Simulation summary

formula & space group & system & method & remark & solution energy (without zero-point energy) [eV] & solution energy (with zero-point energy from r2SCAN) [eV] \\
\hline
Ni2Si & #62 & phosphorus trapped by the silicon vacancy, P coordination: 9 Ni, incl. E_f(V_Si) vs. elemental Si, P source: P2 gas & RPBE on rescaled r²SCAN geometries & not checked against measurements & -0.22 & -0.19 \\